Calculated properties

When Cs3Rb5Pb2Cl12 in R32 is calculated with PBE (remark: doubtful), the CBM effective mass is 2.34 m_e.
When the (100) surface of orthorhombic NiGe in Pnma (10.5 Å film) is calculated with LDA, the work function φ is 4.87 eV.